DFT results

- Hg1 Mg1 Sn2 Te4 (P2/m), neutral Li_i center, 32-atom cell: BLYP electronic density of states near the Fermi level (within about 0.4 eV) 0.250 states/eV per atom
- Cr2 Rh1 (Fd-3m), substitutional vanadium impurity at the Cr site, 1 in 16: BLYP electronic density of states near the Fermi level (within about 0.4 eV) 0.894 states/eV per atom